Relaxed structures from a DFT study of Mg on Ga's site near the interface of amorphous Al2O3 on amorphous InGaZnO4

They can include metastable forms and reference structures, such as a clean host or a free molecule. Learned potentials proposed many of the starting structures, and made any amorphous part.

A periodic cell (Al104Ga39In40MgO316Zn40, net moment 1 μB), relaxed in HSE06:
540
Lattice="11 11 0 -11 11 0 0 0 25.6374" pbc="T T T"
O -3.422 9.455 0.214
O 7.576 9.465 0.226
O 0.266 9.907 0.224
Mg -2.824 14.733 0.236
O 0.255 20.898 0.225
Ga -2.685 3.749 0.296
In 2.58 3.95 0.476
In 2.608 14.98 0.473
O -5.282 7.198 0.647
O 5.677 7.208 0.601
Zn -4.115 11.217 0.596
Zn 6.899 11.225 0.646
Zn -7.465 11.557 0.658
Zn 3.528 11.564 0.662
In 3.576 7.524 1.04
In -1.592 9.077 1.04
Ga -5.322 16.317 1.023
Ga -5.298 5.318 1.071
O -2.019 5.326 1.076
In -0.047 6.13 1.137
In -7.402 7.539 1.052
O 1.394 7.703 1.092
O -5.107 14.214 1.149
O 1.407 18.723 1.121
In -1.594 20.071 1.054
O 5.831 14.228 1.177
In 0.017 17.132 1.218
O 3.831 5.4 1.264
O -1.905 16.186 1.28
O 3.853 16.418 1.275
O -1.912 2.683 1.611
Zn -0.001 2.877 1.611
O -7.655 9.814 1.57
O 3.341 9.82 1.57
O -7.936 13.218 1.632
O 3.024 13.221 1.636
Zn 0.114 13.899 1.613
O 0.394 0.945 1.718
O 0.333 11.963 1.702
O -1.795 14.003 1.736
Zn 1.467 9.627 1.805
Zn -9.534 9.662 1.814
O 0.921 4.468 2.18
O 1.027 15.482 2.202
O -5.182 11.277 2.302
O 5.819 11.29 2.327
O -1.331 7.534 2.514
O -2.171 10.568 2.481
O 8.817 10.558 2.493
Ga -5.14 13.098 2.546
O -1.335 18.54 2.533
Ga 5.834 13.111 2.57
O -4.614 16.577 2.831
O -4.61 5.57 2.861
Zn -2.549 5.799 2.933
O -6.692 7.713 3.066
O 4.297 7.709 3.051
Ga -0.605 11.271 3.105
Ga 10.381 11.289 3.088
Zn -2.54 16.807 3.058
In -6.702 9.889 3.442
In 4.283 9.882 3.446
Ga -8.12 13.025 3.43
Ga 2.861 13.032 3.443
Zn -2.132 2.859 3.518
O 0.439 9.714 3.486
O 0.429 20.727 3.497
Zn -2.084 13.861 3.642
O 1.088 6.713 3.692
O 1.071 17.713 3.703
O -3.763 13.017 3.762
O 7.182 13.048 3.82
Ga -0.235 7.965 3.943
O -6.351 13.653 3.865
O 4.617 13.667 3.88
Ga 1.376 4.869 3.954
Zn -5.971 15.666 3.961
Zn 5.017 15.676 3.988
Ga 1.396 15.875 3.994
Ga -0.238 18.986 3.958
In -3.596 10.897 4.122
In 7.388 10.904 4.13
O -8.067 11.349 4.117
O 2.917 11.349 4.116
O -1.69 4.551 4.264
Zn 2.902 7.114 4.256
In -4.977 7.333 4.29
In 6.011 7.324 4.27
Zn 2.895 18.126 4.252
O 1.679 3.006 4.37
O -4.958 9.389 4.406
O 6.037 9.379 4.394
O 1.667 14.009 4.399
O -1.636 15.548 4.375
O -0.864 1.458 4.485
O -0.838 12.438 4.506
O 3.24 5.177 4.55
O 3.241 16.194 4.583
O -3.098 6.905 5.01
Zn -9.36 10.191 5.031
Zn 1.635 10.177 5.036
O -3.103 17.882 4.987
O -8.017 8.828 5.128
O 2.992 8.824 5.123
O -2.235 10.078 5.511
O 8.754 10.075 5.507
Ga -5.305 13.4 5.517
Ga 5.706 13.402 5.514
O -4.803 15.19 5.518
O 6.183 15.201 5.535
Zn 0.141 2.964 5.67
O -0.363 8.11 5.733
Zn 0.142 13.991 5.707
O -0.38 19.108 5.749
O 0.872 4.916 5.87
O -4.415 11.882 5.924
O 6.565 11.867 5.935
O 0.895 15.93 5.913
In -2.746 5.01 5.956
In -2.761 16.008 6.009
O -5.926 6.845 6.13
O 5.075 6.841 6.123
In 2.798 4.036 6.36
In 2.808 15.045 6.399
In -1.209 11.54 6.506
In 9.782 11.544 6.489
In -2.334 8.232 6.57
O -6.864 13.319 6.582
O 4.143 13.328 6.597
In -2.351 19.233 6.566
Zn 0.292 6.544 6.715
O -10.165 10.741 6.723
O 0.843 10.738 6.729
Zn 0.276 17.549 6.738
In -7.124 8.3 6.932
In 3.884 8.301 6.931
O -1.261 2.603 7.033
O -1.266 13.604 7.048
Zn -8.262 11.943 7.125
Zn 2.742 11.947 7.127
O 1.497 2.544 7.188
O 1.501 13.549 7.213
O -6.838 10.399 7.295
O 4.159 10.398 7.298
Zn -5.351 5.405 7.392
O -1.594 6.31 7.366
Zn -5.373 16.414 7.406
O -1.618 17.322 7.39
O 1.742 7.699 7.611
O 1.733 18.704 7.617
In -4.62 10.823 7.659
In 6.379 10.822 7.673
O -3.555 4.44 7.789
O -3.93 8.82 7.806
O 7.06 8.814 7.806
O -3.584 15.437 7.823
Ga 0.834 9.312 7.927
Ga 0.828 20.319 7.926
O 3.991 4.494 7.992
O 4.011 15.5 8.024
O 8.447 11.426 8.148
O -2.554 11.423 8.157
In -2.907 13.557 8.525
In 8.099 13.562 8.512
O -4.914 12.889 8.649
Ga -6.581 13.725 8.561
Ga 4.426 13.719 8.575
O -0.854 9.062 8.653
O 6.095 12.893 8.662
O -0.856 20.071 8.662
In 0.255 3.023 8.818
In 0.25 14.023 8.836
Zn -2.426 5.516 9.014
O -6.795 8.33 9.024
O 4.207 8.33 9.024
Zn -2.444 16.516 9.043
O -7.658 12.174 9.117
O 3.347 12.168 9.122
Ga -7.103 10.225 9.187
Ga 3.896 10.224 9.19
O -5.073 6.118 9.283
O 5.914 6.121 9.295
O -9.012 9.777 9.352
O 1.988 9.771 9.356
O -0.019 1.095 9.549
O -1.55 3.793 9.636
Zn 2.266 7.594 9.579
In -4.696 8.145 9.642
O -0.022 12.089 9.551
O -1.556 14.796 9.646
Zn 2.258 18.598 9.581
In 6.302 8.148 9.653
O -5.289 10.384 9.779
O 5.712 10.382 9.784
O 1.672 3.905 10.021
In -1.625 10.927 9.996
In 9.381 10.927 9.984
O 1.671 14.907 10.03
O -2.662 7.06 10.225
Ga -1.004 7.91 10.153
Zn -9.32 11.514 10.155
Zn 1.68 11.512 10.153
O -2.671 18.069 10.239
Ga -1.009 18.914 10.158
Ga 4.709 5.3 10.396
O 0.496 6.928 10.399
O -6.48 14.444 10.373
O 4.517 14.439 10.386
Ga 4.702 16.299 10.366
O 0.487 17.927 10.4
Zn -4.857 12.233 10.553
Zn 6.153 12.233 10.564
O -2.905 12.504 10.592
O 8.103 12.499 10.591
O 3.227 6.437 10.776
O 3.223 17.433 10.765
Ga 2.87 3.029 11.193
Ga 2.868 14.031 11.205
O -1.248 9.374 11.316
O -1.251 20.38 11.319
In 1.198 5.333 11.614
In 1.186 16.329 11.617
In -1.802 2.843 11.742
O -8.817 12.426 11.727
O 2.182 12.422 11.727
In -1.81 13.84 11.757
O -7.619 9.366 11.863
O 3.382 9.366 11.872
O -5.555 5.936 12.029
Zn -3.456 6.269 11.97
Ga -6.774 7.522 11.985
Ga 4.226 7.526 11.999
O -5.106 8.489 11.952
O 5.894 8.492 11.963
Zn -3.454 17.278 11.99
O 5.447 5.939 12.051
O -5.742 12.215 12.236
O 5.264 12.216 12.246
O -0.055 3.704 12.258
O -0.057 14.691 12.271
O -2.884 4.514 12.399
Zn -6.01 10.331 12.423
Zn 4.987 10.335 12.435
O -2.89 15.519 12.402
O 2.85 4.271 12.514
O 2.838 15.271 12.528
O -0.863 1.099 12.806
O -0.868 12.082 12.798
Ga 0.959 1.274 13.083
Ga -1.207 8.935 13.116
Ga 0.953 12.266 13.076
Ga -1.207 19.941 13.117
O -2.704 7.755 13.211
O -2.704 18.76 13.222
Ga -8.713 9.113 13.349
O 0.542 8.274 13.44
Ga 2.285 9.11 13.356
Zn 4.358 15.906 13.44
O 0.543 19.281 13.436
Zn 4.352 4.903 13.458
O 3.269 7.355 13.532
O 3.271 18.355 13.52
O 0.605 5.611 13.661
Ga -5.061 13.034 13.695
Ga 5.938 13.039 13.707
O 0.582 16.617 13.651
Ga -4.315 8.432 13.765
Ga 6.685 8.437 13.777
O -3.21 13.18 13.776
O 7.788 13.183 13.791
O 1.538 10.748 13.938
O -9.46 10.753 13.935
Al 0.056 3.998 14.041
O -5.126 14.834 14.028
O 5.877 14.842 14.025
Al -3.241 4.057 14.063
O -4.757 10.181 14.077
O 6.24 10.184 14.087
Al 0.062 14.997 14.061
Al -3.247 15.056 14.066
O 1.025 2.557 14.346
O 1.02 13.538 14.346
O -1.512 9.932 14.606
O 9.484 9.937 14.606
Al 0.65 6.978 14.67
Al 0.647 17.982 14.662
O -1.548 3.822 14.845
In -1.694 12.064 14.796
In 9.303 12.065 14.801
O -1.557 14.813 14.845
O -3.525 5.575 15.042
O -3.53 16.578 15.044
O -7.89 9.225 15.121
O 3.111 9.227 15.129
O -5.253 7.6 15.22
O 5.746 7.605 15.233
Al -7.352 7.501 15.333
Al 3.648 7.505 15.346
O 4.134 5.698 15.366
O -5.682 12.447 15.377
O 5.316 12.449 15.387
O 4.133 16.694 15.355
O -0.8 7.231 15.619
O -0.8 18.235 15.616
Al -9.049 10.434 15.679
Al 1.949 10.434 15.681
Al -4.817 10.927 15.677
Al 6.181 10.928 15.686
O 1.979 17.769 15.748
Al -5.165 5.673 15.826
O 1.98 6.772 15.762
Al -5.164 16.686 15.838
O 3.079 3.409 15.857
O 3.079 14.403 15.856
Al 1.409 2.532 16.099
Al 2.458 5.053 16.114
Al -2.364 6.487 16.069
Al -1.168 8.968 16.064
Al 1.411 13.526 16.097
O 0.672 15.269 16.11
Al 2.456 16.048 16.097
Al -2.362 17.489 16.065
Al -1.17 19.97 16.063
O 0.676 4.27 16.155
O -3.178 11.314 16.22
O 7.821 11.31 16.229
O -8.76 12.003 16.321
O 2.245 11.999 16.329
O -2.81 8.244 16.372
O 8.19 8.245 16.372
O 0.465 9.659 16.392
Al -6.398 13.759 16.422
Al 4.596 13.753 16.435
O 0.462 20.66 16.385
O -0.468 1.875 16.453
O -0.468 12.875 16.457
Al -1.165 3.576 16.668
Al -1.17 14.577 16.666
O -5.471 9.745 16.794
O 5.532 9.746 16.807
O -5.245 15.096 16.785
O 5.752 15.091 16.784
Al -4.492 8.209 16.927
Al 6.514 8.215 16.941
O -2.072 5.135 17.201
O -2.918 13.803 17.238
O 8.081 13.799 17.243
O -2.069 16.14 17.199
O -7.039 7.66 17.292
O 3.964 7.662 17.308
O -4.34 6.381 17.358
O -4.337 17.387 17.368
Al -3.712 4.309 17.624
Al -3.706 15.314 17.625
O -8.282 10.157 17.689
O 2.723 10.157 17.706
Al -6.816 9.307 17.838
Al 7.897 12.147 17.783
Al -3.103 12.151 17.774
O 2.533 5.218 17.882
Al 4.189 9.31 17.855
O -6.709 12.925 17.929
O 4.291 12.927 17.948
O 2.521 16.215 17.864
O 1.534 2.574 18.078
Al 0.981 9.58 18.105
O 1.536 13.58 18.072
Al 0.976 20.575 18.096
Al 2.629 12.049 18.162
Al -8.373 12.052 18.15
Al 2.733 17.877 18.336
Al 2.739 6.881 18.354
O -0.686 3.506 18.507
O -0.684 14.511 18.501
Al 1.14 4.311 18.618
O 1.372 7.942 18.578
O -0.811 9.092 18.577
O -4.517 11.531 18.64
Al -0.116 12.795 18.648
Al 1.151 15.308 18.635
O 1.372 18.942 18.572
O -0.813 20.084 18.575
Al -0.115 1.788 18.656
O -4.278 8.483 18.708
O 6.741 8.49 18.721
O 6.484 11.53 18.656
O -10.138 11.2 18.84
O 0.863 11.214 18.835
O -1.677 11.813 18.75
O 9.325 11.806 18.755
O 0.105 5.748 18.884
O 0.113 16.741 18.904
Al -3.802 6.776 19.141
Al -3.795 17.777 19.149
Al -1.548 5.044 19.213
Al -1.542 16.038 19.23
O -3.537 4.733 19.332
O -2.067 6.828 19.326
Al -0.316 7.433 19.276
O -3.533 15.729 19.334
O -2.06 17.82 19.343
Al -0.309 18.429 19.288
Al -5.891 12.5 19.466
Al 5.109 12.491 19.488
O -6.461 9.342 19.62
O 4.554 9.341 19.633
Al -1.528 10.306 19.653
Al 9.479 10.297 19.657
Al -4.631 9.959 19.78
Al 6.378 9.962 19.799
O -7.671 11.876 19.882
O 3.342 11.857 19.899
O 3.469 17.737 19.941
O 3.464 6.747 19.967
O 1.857 4.259 20.342
O -5.051 6.379 20.346
O 5.947 6.377 20.342
O 1.891 15.249 20.334
O -5.032 13.792 20.447
O 0.44 1.909 20.457
O -3.019 10.163 20.491
O 7.993 10.171 20.509
O 0.45 12.93 20.454
O 5.979 13.799 20.456
Al -6.155 7.761 20.726
Al -10.038 11.193 20.726
Al 0.955 11.213 20.721
Al 4.857 7.757 20.753
O 2.019 9.756 20.826
Al -4.856 15.61 20.777
Al 6.151 15.619 20.784
O -1.233 4.705 20.943
O -8.949 9.751 20.851
Al -7.257 10.457 20.937
O -5.447 11.34 20.865
O 5.579 11.346 20.895
O 0.088 7.468 21.003
Al 3.726 10.419 20.96
O -1.226 15.686 20.961
O 0.102 18.466 21.011
Al 2.944 5.474 21.061
O -0.58 10.395 21.087
Al 2.955 16.478 21.055
O -0.567 21.366 21.09
O -4.805 8.771 21.437
Al 1.293 3.006 21.464
O 6.21 8.778 21.456
Al 1.313 14.016 21.471
O 4.362 4.558 21.636
O 4.379 15.571 21.639
Al 0.058 5.777 21.806
Al 1.638 8.18 21.754
Al -4.419 12.638 21.805
Al 6.603 12.663 21.803
Al 0.066 16.771 21.828
Al 1.654 19.166 21.771
O -7.381 8.252 21.994
O 3.606 8.339 21.972
O 1.829 6.304 22.149
Al -3.421 9.609 22.117
Al 7.593 9.621 22.136
O 1.841 17.298 22.147
O -2.767 13.309 22.218
O 8.26 13.35 22.24
O -3.82 4.849 22.302
O -3.827 15.853 22.284
Al -2.133 4.198 22.387
Al -2.161 15.162 22.377
O -10.016 11.453 22.539
O 0.991 11.465 22.532
O -8.324 13.44 22.483
O 2.698 13.448 22.489
O 0.449 3.988 22.631
O 0.513 15.021 22.641
O -7.153 10.927 22.743
O 3.854 10.942 22.758
Al -0.411 10.243 22.864
Al -6.869 14.342 22.901
Al 4.148 14.354 22.903
Al -0.402 21.229 22.874
O -1.955 9.069 22.973
O 9.052 9.073 22.999
O -4.043 11.078 22.98
O 7.016 11.121 23.01
O -1.214 5.933 23.084
O -5.402 13.38 23.114
O 5.605 13.369 23.125
O -1.193 16.947 23.101
O 0.746 8.857 23.26
Al -8.546 11.845 23.299
Al 2.456 11.858 23.3
O 0.748 19.84 23.28
O 5.027 6.541 23.476
O -5.968 6.45 23.611
Al -6.859 7.911 23.62
Al 4.143 7.997 23.599
Al -4.424 5.754 23.707
Al -1.72 7.46 23.746
Al -5.669 10.827 23.711
Al 5.354 10.888 23.711
Al -4.464 16.786 23.664
Al -1.715 18.457 23.767
Al -2.293 12.74 23.852
Al 8.679 12.707 23.854
O -1.691 14.527 24.103
O -1.691 3.537 24.191
O -3.416 7.155 24.176
O -5.645 9.125 24.239
O 5.375 9.179 24.228
O -1.02 11.517 24.165
O 9.978 11.524 24.177
O -3.42 18.158 24.188
Al 0.094 3.92 24.317
Al 0.068 14.941 24.311
O 2.832 8.086 24.741
O -6.968 14.444 24.666
O 4.07 14.482 24.669
O 2.826 19.043 24.753
Al 1.038 8.399 24.99
O -8.873 11.523 24.957
O 2.127 11.544 24.958
Al -5.288 13.646 24.997
Al 5.719 13.657 25.024
O -4.434 15.655 25.037
Al 1.035 19.381 25.011
O -4.305 4.607 25.101
O 0.993 5.118 25.214
O -0.736 7.662 25.214
Al -4.441 8.214 25.171
Al 6.553 8.236 25.162
O -5.831 11.808 25.196
O 5.188 11.829 25.224
O -3.491 12.894 25.167
O 7.5 12.962 25.178
O 0.982 16.116 25.244
O 0.563 2.558 25.324
O 0.53 13.561 25.308
O -0.748 18.635 25.256
Al 0.42 0.731 25.481
Al 0.411 11.74 25.468
